Simulation summary

YScLu4Ta2O14 in C2/m
functional: hybrid DFT (HSE06)
remark: doubtful: the cell and its end members may not have kept one structure
energy of mixing from YLu2TaO7 and ScLu2TaO7 in the Cmcm structure: -3.678 meV/atom